Simulation summary

We ran rev-vdW-DF2 on an ordered monolayer of the carboxylic acid C9H18O2 (R-COOH → RCOO* + H*, R = octyl, H* on a surface anion) on clean rutile GeO₂ (110) surface (packing density 2.8 molecules/nm², 1 per supercell) (remark: this kind of calculation missed its lab check; sensitive to the slab's thickness) and found that its monolayer thickness (top atom of the uncoated surface to top atom of the molecules, excluding H) is 7.0 Å.